DFT results

Crystal & Symmetry & System & Functional & Remark & Result \\
\hline
Si(100)-2×1:Cl, with a single Cl on every dimer atom & - & reaction Cl* + GeH4 → H* + GeH3Cl, 1.18 nm² of surface per supercell & ωB97M-V//r2SCAN+rVV10 with a CCSD(T) cluster correction & r2SCAN+rVV10 missed its lab check on barriers & transition-state energy relative to the separated reactants 1.64 eV \\
In-Ga-O in the amorphous phase (In:Ga at. ratio 3:1) & - & O atom (bonded to 4 In; 3.61 Å from the defect) at an O vacancy (charge +2; the missing O was bonded to 4 In; nearest metals In at 2.0 Å, In at 2.2 Å, In at 2.3 Å, In at 3.0 Å and Ga at 3.2 Å) & LAK on r2SCAN geometries & such values missed their lab check; a learned potential made the glass & C_Q (e²qQ/h) of ¹⁷O 1.71 MHz \\
low-density amorphous InGaZnO$_4$ (4.75 g/cm³) & - & O atom (bonded to 2 In and 1 Ga; 3.33 Å from the defect) at interstitial H (charge -1; as a hydroxyl; nearest metals Ga at 2.6 Å, In at 2.9 Å, In at 3.0 Å, Ga at 3.8 Å and Zn at 3.8 Å) & r²SCAN & such values missed their lab check; a learned potential made the glass; metals trap two of the electrons, and in HSE06 such forms are almost never as stable as charge +1 & C_Q (e²qQ/h) of ¹⁷O 3.93 MHz; η (EFG) 0.57 \\
β-trisilicon tetranitride & - & $\mathrm{Si_{N}}$, charge +1, C3 symmetry, atom: the defect's Si, with 1 N and 3 Si as neighbours & HSE06 at r2SCAN's lattice & - & largest wavenumber from the one-atom partial Hessian (rest of the lattice frozen) 555 cm^-1 \\
scandium trialuminide (Al$_3$Sc) & Pm-3m & one Ar atom captured by the Al monovacancy, Ar coordination: 4 Sc + 8 Al & RPBE on rescaled r2SCAN geometries & not checked against measurements; the small cell strains the interstitial, raising its energy & interstitial Ar–vacancy binding energy without zero-point correction (positive = attractive) 3.41 eV; zero-point-corrected vacancy binding energy E$_{bind}$ of interstitial Ar (ZPE from r2SCAN, positive when binding is favorable) 3.41 eV \\
non-polar orthorhombic (Pbcn) Hf0.75Zr0.25O2 with uncompensated vacancies on 1.56% of the O sites & - & zero external stress, random alloy modelled by one Hf$_{24}$Zr$_8$O$_{63}$ SQS & HSE06 on r2SCAN+rVV10 geometries & not checked against measurements & theoretical E$_g$ (counting any defect levels) 2.41 eV \\
a stack of SiO2 on Si(001) (model 2) & - & interface 2 & HSE06 & one small model of the interface; this method missed its lab check & VBO, Si relative to a-SiO$_2$, E$_v$(Si) − E$_v$(a-SiO$_2$) 3.73 eV; conduction band step going from Si up to amorphous SiO$_2$ 2.62 eV \\
In-Zn-O in the amorphous phase (In:Zn at. ratio 1:2) & - & O atom (bonded to 2 In and 2 Zn; 3.92 Å from the defect) at an O vacancy holding one H (charge +1; as H on metal; the missing O was bonded to 2 In and 2 Zn; nearest metals Zn at 2.0 Å, Zn at 2.1 Å, In at 2.1 Å, In at 2.4 Å and Zn at 3.4 Å) & LAK on r2SCAN geometries & such values missed their lab check; a learned potential made the glass & C_Q (e²qQ/h) of ¹⁷O -1.75 MHz \\
C at the Σ13 (31-40)[0001] symmetric tilt grain boundary in hcp Ru & - & areal solute density 1/0.83 nm⁻² & r²SCAN & only its sign was checked against measurements; the host has moments that may be an artifact & change in Griffith work of interfacial separation per solute atom (Rice-Wang, negative if embrittling), solute at the energetically preferred site on either fracture surface -0.40 eV; change in ideal work of separation per area, solute in its most stable free-surface site on either side -0.08 J/m2 \\
V_O defect in amorphous In-Zn oxide, In/Zn = 2/1 & - & 6 sites averaged, 3 In and 1 Zn around the O site & HSE06 & a learned potential made the glass; not checked against measurements & lowest single-hop vacancy migration barrier, charge +2 0.61 eV \\
nickel monosilicide (NiSi) & Pnma & interstitial cobalt ($\mathrm{Co_{i}}$) diffusion, lattice parameters b < a < c & RPBE on r2SCAN geometries & not checked against measurements & migration barrier within the (100) plane 2.24 eV; activation energy for migration in three dimensions 2.48 eV; highest saddle-point energy along the Co diffusion path relative to bulk Co 2.73 eV; energy of the true interstitial relative to the lowest-energy configuration, in which it occupies a host site 0.29 eV; diffusion barrier between interstitial sites, excluding paths that rest on a host atom's site 2.32 eV \\
Si adatom on the mixed Rh–Si termination of B20-phase RhSi(100) & - & bulk-terminated, minimum-surface-energy termination & r²SCAN & not checked against measurements & Vineyard attempt frequency (along the faster of two perpendicular surface axes) 8.1 THz; magnitude of the saddle's imaginary frequency (along the faster of two perpendicular surface axes) 3.0 THz \\